First-principles data

Crystal, Case, Theory, Remark, Result
"La-doped In2O3 (Ia-3, 9.5×10²⁰ cm⁻³, 3.12% of In sites substituted)", "periodic array of neutral dopants, site beside 6 O, at the undoped r2SCAN lattice, site symmetry 2, no spin-orbit coupling", r²SCAN, "not checked against measurements; another form is close in energy, and other methods may prefer it", "EV(doped) − EV(undoped) with the host cores aligned -0.019 eV; spectral weight PKm(k) of the valence band edge state 96 %; VBM weight on La 1.4 %; shift of the conduction band minimum on doping, referenced to the host atomic cores 0.118 eV; unfolded spectral weight of the conduction band minimum 94 %; fraction of the conduction band edge state on lanthanum 0.3 %"
3C-SiC (space group F-43m) doped with 1.5×10²¹ cm⁻³ P occupying 3.12% of the Si sites, "periodic array of neutral dopants, at the undoped r2SCAN lattice, no spin-orbit coupling", HSE06 on r2SCAN geometries, not checked against measurements, "EV(doped) − EV(undoped) with the host cores aligned -0.052 eV; spectral weight PKm(k) of the valence band edge state 99 %; VBM weight on P 0.8 %; shift of the conduction band minimum on doping, referenced to the host atomic cores -0.095 eV; unfolded spectral weight of the conduction band minimum 99 %; fraction of the conduction band edge state on phosphorus 4.2 %"
fluorine-doped β-Ga2O3 (C2/m) at a doping level of 9.5×10²⁰ cm⁻³ (1.67% of the oxygen sites), "periodic array of neutral dopants, site beside 3 Ga (1 of them tetrahedral), at the undoped r2SCAN lattice, site symmetry m, no spin-orbit coupling", LAK on r2SCAN geometries, "not checked against measurements; another form is close in energy, and other methods may prefer it", "EV(doped) − EV(undoped) with the host cores aligned -0.025 eV; spectral weight PKm(k) of the valence band edge state 95 %; VBM weight on F 0.1 %; shift of the conduction band minimum on doping, referenced to the host atomic cores -0.085 eV; unfolded spectral weight of the conduction band minimum 99 %; fraction of the conduction band edge state on fluorine 0.5 %"
SiGe (F-43m) with Sn on 0.926% of the Si sites (2.2×10²⁰ cm⁻³), "ordered alloy, periodic array of neutral dopants, at the undoped r2SCAN lattice, no spin-orbit coupling", TASK on r2SCAN geometries, not checked against measurements, "EV(doped) − EV(undoped) with the host cores aligned 0.010 eV; spectral weight PKm(k) of the valence band edge state 99 %; VBM weight on Sn 0.9 %; shift of the conduction band minimum on doping, referenced to the host atomic cores 0.000 eV; unfolded spectral weight of the conduction band minimum 100 %; fraction of the conduction band edge state on tin 0.6 %"
heavily Al-doped Si3Ge (P-4m2) with 1.04% substitution on the Si sublattice (3.8×10²⁰ cm⁻³), "ordered alloy, periodic array of neutral dopants, site beside 2 Si and 2 Ge, at the undoped r2SCAN lattice, site symmetry mm2, no spin-orbit coupling", TASK on r2SCAN geometries, "not checked against measurements; another form is close in energy, and other methods may prefer it", "EV(doped) − EV(undoped) with the host cores aligned 0.074 eV; spectral weight PKm(k) of the valence band edge state 95 %; VBM weight on Al 1.6 %; shift of the conduction band minimum on doping, referenced to the host atomic cores 0.027 eV; unfolded spectral weight of the conduction band minimum 99 %; fraction of the conduction band edge state on aluminum 0.4 %"
hexagonal ZnO (P63mc) with Ca substituting for 6.25% of the Zn atoms (2.6×10²¹ cm⁻³), "periodic array of neutral dopants, at the undoped r2SCAN lattice, no spin-orbit coupling", HSE06 on r2SCAN geometries, not checked against measurements, "EV(doped) − EV(undoped) with the host cores aligned -0.016 eV; spectral weight PKm(k) of the valence band edge state 90 %; VBM weight on Ca 0.4 %; shift of the conduction band minimum on doping, referenced to the host atomic cores 0.149 eV; unfolded spectral weight of the conduction band minimum 93 %; fraction of the conduction band edge state on calcium 1.1 %"
"Si:Al (Fd-3m, [Al] = 3.9×10²⁰ cm⁻³, 0.781% of Si sites)", "periodic array of neutral dopants, at the undoped r2SCAN lattice, no spin-orbit coupling", TASK on r2SCAN geometries, not checked against measurements, "EV(doped) − EV(undoped) with the host cores aligned 0.085 eV; spectral weight PKm(k) of the valence band edge state 93 %; VBM weight on Al 2.2 %; shift of the conduction band minimum on doping, referenced to the host atomic cores 0.029 eV; unfolded spectral weight of the conduction band minimum 99 %; fraction of the conduction band edge state on aluminum 0.4 %"
SnO2 (P42/mnm) heavily doped with Ta to 1.1×10²¹ cm⁻³ (4.17% substitution of Sn), "periodic array of neutral dopants, at the undoped r2SCAN lattice, no spin-orbit coupling", LAK on r2SCAN geometries, not checked against measurements, "EV(doped) − EV(undoped) with the host cores aligned -0.042 eV; spectral weight PKm(k) of the valence band edge state 99 %; VBM weight on Ta 0.0 %; shift of the conduction band minimum on doping, referenced to the host atomic cores 0.070 eV; unfolded spectral weight of the conduction band minimum 97 %; fraction of the conduction band edge state on tantalum 1.2 %"
"Al-doped 4H-SiC (P6₃mc, 1.3×10²¹ cm⁻³, 2.78% of Si sites substituted)", "periodic array of neutral dopants, site beside 4 C (hexagonal), at the undoped r2SCAN lattice, site symmetry 3m, no spin-orbit coupling", TASK on r2SCAN geometries, "not checked against measurements; another form is close in energy, and other methods may prefer it", "EV(doped) − EV(undoped) with the host cores aligned 0.105 eV; spectral weight PKm(k) of the valence band edge state 90 %; VBM weight on Al 2.2 %; shift of the conduction band minimum on doping, referenced to the host atomic cores 0.070 eV; unfolded spectral weight of the conduction band minimum 99 %; fraction of the conduction band edge state on aluminum 0.8 %"
InGaZnO4 in the R3m structure with 25% Hf occupancy of the Ga positions (dopant density 3.1×10²¹ cm⁻³), "crystal with Ga and Zn in separate layers, periodic array of neutral dopants, at the undoped r2SCAN lattice, no spin-orbit coupling", TASK on r2SCAN geometries, not checked against measurements, "EV(doped) − EV(undoped) with the host cores aligned -0.166 eV; spectral weight PKm(k) of the valence band edge state 95 %; VBM weight on Hf 0.7 %; shift of the conduction band minimum on doping, referenced to the host atomic cores -0.059 eV; unfolded spectral weight of the conduction band minimum 95 %; fraction of the conduction band edge state on hafnium 2.3 %"
As-doped 2H-WSe2 (P63/mmc) with 1% of Se sites substituted (3.2×10²⁰ cm⁻³), "bulk layered crystal, periodic array of neutral dopants, at the undoped r2SCAN+rVV10 lattice, no spin-orbit coupling", TASK on r2SCAN+rVV10 geometries, not checked against measurements, "EV(doped) − EV(undoped) with the host cores aligned 0.049 eV; spectral weight PKm(k) of the valence band edge state 96 %; VBM weight on As 1.6 %; shift of the conduction band minimum on doping, referenced to the host atomic cores 0.014 eV; unfolded spectral weight of the conduction band minimum 99 %; fraction of the conduction band edge state on arsenic 0.1 %"
Ge (Fd-3m) with Sn on 3.12% of the Ge sites (1.4×10²¹ cm⁻³), "periodic array of neutral dopants, at the undoped r2SCAN lattice, no spin-orbit coupling, conduction band edge taken at L", TASK on r2SCAN geometries, not checked against measurements, "EV(doped) − EV(undoped) with the host cores aligned 0.043 eV; spectral weight PKm(k) of the valence band edge state 98 %; VBM weight on Sn 4.5 %; shift of the conduction band minimum on doping, referenced to the host atomic cores 0.036 eV; unfolded spectral weight of the conduction band minimum 97 %; fraction of the conduction band edge state on tin 2.3 %"